Calculated properties

## Cr4PtPdNi2 (Cmmm), at 10 GPa
vdW-DF-cx results
electronic DOS in a window of about ±0.2 eV centered on the Fermi energy: 1.157 states/eV per atom

## C14H10In2Cl4O4 (P-1)
r2SCAN+D3(BJ) results
computed minimum direct energy gap: 3.514 eV

## La2AsPO8 (I-4)
HSE06 hybrid DFT results
computed bandgap: 6.48 eV

## Ti2Zn3Rh3 (R-3m)
DFT (PBEsol) results
cell volume per atom: 13.9 Å^3/atom

## NaCu3Se2 (R-3m)
HSE06 hybrid DFT results
computed minimum direct energy gap: 0.840 eV

## ordered Hf0.25Zr0.75S2 (C2/m), [010]–[100] shear strain: +5.4%
r2SCAN+D3(BJ) results
nearest-neighbor distance averaged over all atoms: 2.543 Å
shortest Hf–neighbor distance in the first coordination shell: 2.532 Å
longest Hf bond length in the first coordination shell: 2.548 Å

## Ni2Se (Cmcm), under uniaxial strain of +1% in the [001] direction
DFT-LDA results
electronic DOS in a window of about ±0.2 eV centered on the Fermi energy: 1.133 states/eV per atom

## CdRhTe (F-43m)
r2SCAN meta-GGA results
lowest zone-centre optic mode frequency (negative when imaginary): 114.3 cm⁻¹

## C4H6Cl10Sn4 (P-1)
rVV10 results
remark: doubtful
directional harmonic mean hole mass ⟨1/mh*⟩⁻¹: 4.132 m₀

## Mn3PbGe2 (P6/mmm)
SevenNet-0 (machine-learned potential) results
bulk elastic modulus: 86 GPa

## Ta2VO6 (P4_2/mnm), ε_biax = +2% in the (100) plane, all other strains zero
DFT (PBEsol) results
remark: not the ground state
net spin moment: 0.33 Bohr magnetons per atom

## C4H10N2O4 (P2_12_12_1), at 2 gigapascals
HSE06+D3(BJ) results
lowest zone-centre optic mode frequency (negative when imaginary): 54.34 cm⁻¹